First-principles data

| compound | space group | case | lab value | functional | remark | formation energy [eV per atom] |
|---|---|---|---|---|---|---|
| cubic PbHfO3 | - | relaxed from Pmmm | - | revTPSS | - | -2.58 |
| trigonal TiNbCrN3 | P-3m1 | P-3m1 configuration, 33% heteroatomic pairs | - | GGA-PBEsol | - | -1.24 |
| rhombohedral Ba2Au3Bi3O8 | R32 | - | - | MACE-MPA-0 (machine-learned potential) | - | -1.13 |
| orthorhombic Co6GeSi5 | Pmm2 | - | - | GGA-PBEsol | - | -0.45 |
| rhombohedral ordered Sn2.5Si0.5Pb2 | R3m | - | - | SevenNet-l3i5 (machine-learned potential) | doubtful: it relaxed to a cell whose proportions differ from the given one's by over 8% | 0.15 |
| trigonal InAuPdSn | P3m1 | - | - | MACE-MPA-0 (machine-learned potential) | - | -0.36 |
| cubic Fe3Sn | Fm-3m | - | - | GGA-PBEsol | doubtful: it includes the strain energy of another functional's geometry | 0.05 |
| trigonal CaAgCoF6 | P-31c | - | - | PBE+U | - | -2.65 |
| monoclinic TiSSe | P2/m | - | - | r²SCAN+D3(BJ) | - | -1.44 |
| rhombohedral LiBiH6 | R-3 | - | - | r²SCAN | doubtful: it includes the strain energy of another functional's geometry | 0.50 |
| orthorhombic ordered Sc0.5Ga0.5N | Imma | - | - | revPBE | doubtful: it includes the strain energy of another functional's geometry | -0.93 |
| orthorhombic EuCo2Cd3 | Cmcm | - | - | PBE+U | - | 0.08 |
| tetragonal AuInAs2 | P4/mmm | - | - | GGA-PBEsol | - | 0.24 |
| hexagonal AuBr | P6_3mc | - | AuBr (phase not stated): formation enthalpy -14 kJ/mol (298 K) | PBE+D3(BJ) | - | 0.07 |
| MoSn2Se6 | R-3 | - | - | LDA | - | -0.37 |
| 1T-SnSSe | - | - | - | PBE+D3(BJ) | - | -0.44 |
| monoclinic ordered Ga2Se1.5Te1.5 | C2/m | - | - | r²SCAN+rVV10 | doubtful: it includes the strain energy of another functional's geometry | -0.33 |
| tetragonal Nb8Mn2Cu5 | P4_2/mnm | - | - | GGA-PBE | - | 0.12 |
| rhombohedral CuAlNBr | R3m | - | - | GGA-PBE | - | 0.07 |
| trigonal HfSi5C3Ge3 | P3m1 | - | - | GGA-PBE | doubtful: it includes the strain energy of another functional's geometry | 0.15 |
| hexagonal BaInNH2 | P-6m2 | - | - | GGA-PBE | doubtful: it includes the strain energy of another functional's geometry | 0.04 |
| Hf3Ge2 | P4/mbm | - | - | optB88-vdW | doubtful: it includes the strain energy of another functional's geometry | -0.65 |
| hexagonal AgSn2AsBr2 | P-6m2 | - | - | SevenNet-l3i5 (machine-learned potential) | - | -0.30 |
| MnFeNi2 | P4/mmm | - | - | GGA-PBE | - | 0.00 |
| monoclinic Ge2HfN4 | Pm | - | - | GGA-PBE | doubtful: it includes the strain energy of another functional's geometry | -0.38 |
| hexagonal NbS | P-6m2 | - | - | r²SCAN | - | -1.08 |
| cubic YGe2TaO6 | Fm-3m | - | - | LDA | - | -2.22 |
| rhombohedral GaBAsSb | R3m | - | - | GGA-PBEsol | doubtful: it includes the strain energy of another functional's geometry | 0.08 |
| W7Ru | P-4m2 | - | - | GGA-PBE | - | 0.15 |
| tetragonal CoCu | P4/nmm | - | - | GGA-PBEsol | - | 0.09 |
| Ti3Ta3Al2C4 | P-3m1 | - | - | WC | doubtful: it includes the strain energy of another functional's geometry | -0.78 |
| monoclinic Sn2Sb2Se5 | Cm | - | Sn2Sb2Se5 (phase not stated): formation enthalpy -338.6 kJ/mol (298 K, EMF) | GGA-PBE | - | -0.30 |